{"formula": "α-cristobalite SiO2(101) terminated by 4.9 non-geminal single silanol groups per nm²", "case": "reaction O-Ru(C5H5)(CO)2* + H2O → O-Ru(OH)(CO)2* + CpH (co-reactant's ligand exchange; following O-H* + RuCpEt(CO)2 → O-Ru(C5H5)(CO)2* + C2H6; the grafted Ru is bonded to one O of the surface), lateral cell area of 1.63 nm²", "xc": "transition-state theory on r²SCAN+rVV10", "remark": "this method missed its lab check on barriers; the products lie above the transition state", "common logarithm of the barrier-crossing frequency per free site, in s⁻¹, from the gas at 1 Torr and 100 °C": -10.4, "common logarithm of the barrier-crossing frequency per free site, in s⁻¹, from the gas at 1 Torr and 200 °C": -7.8, "common logarithm of the barrier-crossing frequency per free site, in s⁻¹, from the gas at 1 Torr and 300 °C": -6.1, "common logarithm of the barrier-crossing frequency per free site, in s⁻¹, from the gas at 1 Torr and 400 °C": -4.8, "log10(k/s⁻¹) from the adsorbed state at 100 °C": -8.1, "log10(k/s⁻¹) from the adsorbed state at 200 °C": -3.6}
{"formula": "otherwise H-terminated Si(001)-(2×1) with nonrebonded SB steps", "case": "reaction SnH4(g) → SnH3* + H* (dissociative adsorption) at two neighbouring atoms of a step's edge (bare Si and bare Si), lateral cell area of 4.73 nm²", "xc": "transition-state theory on rev-vdW-DF2//r²SCAN+rVV10", "remark": "r2SCAN+rVV10 missed its lab check on barriers; a barrierless path may exist; a spin crossing wasn't calculated; its electronic state is in doubt", "common logarithm of the barrier-crossing frequency per free site, in s⁻¹, from the gas at 1 Torr and 800 °C": 4.4, "common logarithm of the barrier-crossing frequency per free site, in s⁻¹, from the gas at 1 Torr and 1000 °C": 4.3}